At the r²SCAN level, the (001) surface of Ac1 Ge2 Pd1 (Immm) shows a work function of 2.99 eV. At the r2SCAN+rVV10 level, the (001) surface of CsPt5GaPb2 (P4/mmm) shows a work function of 1.50 eV. At the r²SCAN level, the (0001) surface of As5 K1 Th4 (R-3m) shows a work function of 1.02 eV. At the r2SCAN+rVV10 level, the (001) surface of Te3 Th1 Y2 (Immm) shows a work function of 3.13 eV. According to GGA-PBE, the (001) surface of Cs1 Ru2 Sc4 Te1 (P4/nmm) has a work function of 1.30 eV. According to r2SCAN+rVV10, the (210) surface of Li1 Ru1 Y2 (Fm-3m) has a work function of 3.07 eV. At the r2SCAN+rVV10 level, the (211) surface of Pt1 Y1 (Pm-3m) shows a work function of 3.18 eV. According to GGA-PBE, the (211) surface of Ir1 La2 (I4/mcm) has a work function of 2.70 eV. At the r2SCAN+rVV10 level, the (0001) surface of As2 S6 Ti3 (R-3m) (another cut) shows a work function of 5.98 eV. According to r²SCAN, the (100) surface of Ge3 Pr1 Rh1 (I4mm) has a work function of 4.08 eV. According to r²SCAN, the (120) surface of Hf1 Sb2 (Pnnm) has a work function of 4.40 eV. According to r²SCAN, the (110) surface of Ir2 Lu1 Y1 (Fm-3m) has a work function of 3.84 eV. According to r2SCAN+rVV10, the (101) surface of In1 La4 (I4/m) has a work function of 2.78 eV. According to r²SCAN, the (001) surface of Al1 La2 Ru2 (Immm) has a work function of 2.29 eV. According to r²SCAN, the (10-10) surface of In1 Li4 Pt1 (P6/mmm) has a work function of 2.99 eV. According to r²SCAN, the (100) surface of Co1 La1 Si3 (I4mm) (no spin) has a work function of 3.85 eV. At the GGA-PBE level, the (111) surface of Heusler YPd2In shows a work function of 4.20 eV. According to GGA-PBE, the (11-21) surface of AlB2-type YSi2 has a work function of 3.98 eV. Experimentally, YSi2 (phase not stated) has a work function of 3.48 eV (thermionic emission). At the GGA-PBE level, the (211) surface of CsCl-type RhAl shows a work function of 4.41 eV. At the r2SCAN+rVV10 level, the (112) surface of La1 S1 Sb1 (I4/mmm) shows a work function of 3.40 eV. At the r2SCAN+rVV10 level, the (111) surface of cubic ZrO shows a work function of 4.12 eV. According to r²SCAN, the (11-20) surface of Ga1 Ni3 Sb1 (P-6m2) (no spin) has a work function of 4.74 eV. According to r²SCAN, the (001) surface of As1 Ge1 Ti1 (P4/nmm) has a work function of 5.01 eV. At the r²SCAN level, the (100) surface of Ce1 In1 Ni4 (F-43m) shows a work function of 3.10 eV. According to r²SCAN, the (001) surface of B2 Ba1 Os2 (I4/mmm) has a work function of 1.84 eV. According to r2SCAN+rVV10, the (100) surface of Ca3 H2 La8 N9 (C2/m) has a work function of 1.74 eV. According to r²SCAN, the (101) surface of Ca2 Cd1 Pd2 (Immm) has a work function of 3.02 eV. According to GGA-PBE, the (10-12) surface of Ba1 Be1 Si1 (P6_3/mmc) has a work function of 2.75 eV. According to GGA-PBE, the (111) surface of Ca1 Pb3 (Pm-3m) has a work function of 3.54 eV. According to r²SCAN, the (11-20) surface of Au5 Ga1 (P6_3/mcm) has a work function of 5.07 eV. At the r2SCAN+rVV10 level, the (001) surface of BaRhSi (P4/nmm) shows a work function of 2.50 eV. At the r²SCAN level, the (211) surface of Tc3As7 (Im-3m) shows a work function of 4.80 eV.